First-principles data

With r²SCAN, we obtain for an O atom (bonded to 2 In and 1 Ga; to 3 In and 1 Ga without the defect; 2.99 Å from the defect) at an O vacancy holding one H (charge -1; as H on metal; the missing O was bonded to 2 In and 1 Ga; nearest metals In at 1.8 Å, Ga at 2.1 Å, In at 2.4 Å, In at 3.5 Å and Ga at 3.5 Å) in a-InGaZnO4 (cooling rate 270 K/ps) (remark: such values missed their lab check; a learned potential made the glass; it may ionize in a larger cell; metals trap two of the electrons, and in HSE06 such forms are almost never as stable as charge +1) a quadrupole coupling C_Q of ¹⁷O of 3.91 MHz and a field-gradient asymmetry η of 0.55.